formula & space group & system & method & cell volume per atom [Å³/atom] \\
\hline
Li₂TaNbO₆ & No. 146 & 2 + 2 superlattice & PBEsol & 10.5 \\